Simulation summary

Formula & Case & Method & Remark & Result \\
\hline
amorphous InGaZnO4 with 6.9 OH per nm² & surface O atom (bonded to Zn and Ga, and to Si of the adsorbate; 0.5 Å below the adsorbate-free surface's top heavy atom) beside intact adsorbed Si(OEt)4, coverage 0.86 per nm² & r2SCAN+rVV10 & one small patch, and a learned potential made the glass; the surface is metastable, as it has a lower form; partly dissociated, with a bond stretched by over 18%; a bond of the surface opens & bond length O-Zn 1.92 Å; bond length O-Ga 1.98 Å; bond length O-Si (to the adsorbate) 1.69 Å \\
hydroxylated wurtzite ZnO(0001) (5.6 bridging OH/nm²) & surface O atom (bonded to Zn, and to Si of the adsorbate; accepting an H bond from O; 0.7 Å above the adsorbate-free surface's top heavy atom) beside reacted SiCl4 (split into Cl3Si (on O) and Cl (on Zn)), adsorbed at an areal density of 0.92/nm² & r2SCAN+rVV10 & the slab has an unscreened polarization field; other products may be lower & bond length O-Zn 1.97 Å; bond length O-Si (to the adsorbate) 1.57 Å; hydrogen-bond length from H to its acceptor (accepted from O) 1.70 Å \\